1. monoclinic Mg3MnS4 (space group P2/c): r2SCAN meta-GGA m_h* along [10−1] 1.0 m0, m_h* along [101] 3.6 m0, m*_h,b 6.4 m0
2. monoclinic CuZn2AsO6 (space group C2/c): r2SCAN meta-GGA C46 9.5 GPa
3. trigonal KTlZnCl6 (space group P312): HSE06 hybrid DFT calculated VBM–CBM gap 3.63 eV
4. orthorhombic Sc3TaN4 (space group Cmmm): r2SCAN meta-GGA C44 182 GPa, C55 201 GPa, C66 182 GPa
5. orthorhombic Mo2PdPt3 (space group Pmm2): r2SCAN meta-GGA (remark: metallic, and in good metals electrons carry most of the heat) ratio of bulk modulus to shear modulus 2.08, P-wave velocity V_P 5.33 km/s, transverse speed of sound 2.89 km/s, mean sound velocity v_m 3.22 km/s, θ_D 388 K, minimum lattice thermal conductivity 1.0 W/m·K
6. orthorhombic LaCo2SbN (space group Cmcm): r2SCAN meta-GGA distance between the nearest cobalt and nitrogen atoms 1.83 Å, distance between the nearest cobalt and antimony atoms 2.55 Å, distance between the nearest lanthanum and nitrogen atoms 2.69 Å
7. tetragonal LaSc2Pd3 (space group P4/mmm): r2SCAN meta-GGA unscreened intraband plasma energy 5.01 eV, minimum unscreened plasma energy over polarizations 3.48 eV, energy of the lowest plasmon mode 10.82 eV, quasi-static Q_LSPR (−ε_1/ε_2) at 633 nm 0.54, total solar absorptance of an opaque surface 39 %, daylight transmission at 10 nm thickness 40 %
8. tetragonal VMn2Zn (space group P4/mmm): r2SCAN meta-GGA imaginary dielectric function ε_2 (interband only) at 3 eV 18, imaginary dielectric function ε_2 (interband only) at 5 eV 7.5
9. monoclinic TaSbSe4 (space group C2/m): r²SCAN+rVV10 incompressibility 33 GPa
10. monoclinic NiCrTe4 (space group P2/m): r²SCAN+rVV10 magnetic moment per atom 0.00 μ_B/atom
11. orthorhombic Cu11Ga (space group Cmmm): r2SCAN meta-GGA incompressibility 158 GPa
12. monoclinic LaCuC (space group C2/m): HSE06 hybrid DFT calculated VBM–CBM gap 0.00 eV
13. triclinic C6H11Cd2Cl5N2O3 (space group P-1): r²SCAN+rVV10 average atomic basin volume of nitrogen from Bader analysis 11.3 Å3, average atomic basin volume of hydrogen from Bader analysis 4.6 Å3, average atomic basin volume of cadmium from Bader analysis 15.7 Å3, average atomic basin volume of carbon from Bader analysis 9.0 Å3, average atomic basin volume of oxygen from Bader analysis 17.3 Å3, average atomic basin volume of chlorine from Bader analysis 30.9 Å3
14. BaCa3Ni (space group Pm-3m): r2SCAN meta-GGA (remark: metallic, and in good metals electrons carry most of the heat) ratio of bulk modulus to shear modulus 1.81, P-wave velocity V_P 3.72 km/s, transverse speed of sound 2.10 km/s, mean sound velocity v_m 2.34 km/s, θ_D 208 K, minimum lattice thermal conductivity 0.39 W/m·K
15. Sr5Pd6P6 (space group Pmma): r2SCAN meta-GGA electron occupation of the 4d subshell per palladium atom 9.4, E_F-referenced center of mass of the occupied Pd 4d partial DOS -3.20 eV, electron occupation of the 3p subshell per phosphorus atom 4.1, E_F-referenced center of mass of the occupied P 3p partial DOS -3.21 eV
16. monoclinic Cs2InAcBr6 (space group P21/c): r²SCAN+rVV10 ⟨q_Bader⟩(Cs) 0.85 e, ⟨q_Bader⟩(In) 0.75 e, ⟨q_Bader⟩(Ac) 2.15 e, ⟨q_Bader⟩(Br) -0.77 e